1. ordered Mg0.5Hg0.5SiAs2 (I-4, No. 82), substitutional selenium impurity at the arsenic site, 1 in 20: MS-PBEl computed widest gap near the Fermi level 0.994 eV, computed gap between filled and empty levels 0.000 eV